Al3In4P6Sb (Cm, no. 8) by PET-OMAD-S (machine-learned potential) → Voigt–Reuss–Hill shear modulus 31.38 GPa, Young's modulus E in the Hill approximation 81.43 GPa, Poisson's ratio from the Hill-averaged bulk and shear moduli 0.297, empirical-model Hv 4.738 GPa, longitudinal sound velocity v_l (polycrystalline) 5.117 km/s, transverse acoustic velocity v_T in polycrystalline form 2.748 km/s
AlInCaS4 (Cmcm, no. 63) by PET-MAD-S 1.6 (machine-learned potential) → Voigt–Reuss–Hill shear modulus 19.33 GPa, Young's modulus E in the Hill approximation 51.94 GPa, Poisson's ratio from the Hill-averaged bulk and shear moduli 0.344, longitudinal sound velocity v_l (polycrystalline) 5.164 km/s, transverse acoustic velocity v_T in polycrystalline form 2.521 km/s, Debye characteristic temperature from elastic data 291.5 K
Ga2SeSTe (Cc) by PET-OMAD-S (machine-learned potential) → Voigt–Reuss–Hill shear modulus 18.30 GPa, Young's modulus E in the Hill approximation 43.37 GPa, ω_max(Γ) of the simulation cell 345.3 cm⁻¹, Ga2Se2Te–Ga2S2Te mixing energy (I41md endmembers as reference) -0.087 meV/atom, Poisson's ratio from the Hill-averaged bulk and shear moduli 0.185, longitudinal sound velocity v_l (polycrystalline) 3.169 km/s
double perovskite Ba2YSbO6 (Fm-3m) by GGA-PBEsol → Voigt–Reuss–Hill shear modulus 83.33 GPa, Young's modulus E in the Hill approximation 209.3 GPa, elastic tensor component C11 285.5 GPa, elastic tensor component C12 71.82 GPa, elastic tensor component C44 70.51 GPa